Simulation summary

## Sn4AgPd2 in R-3m, As_Sn center (10-fold site), 1 out of 16
r2SCAN+SOC results
density of states within about 0.4 eV of the Fermi level: 0.367 states/eV per atom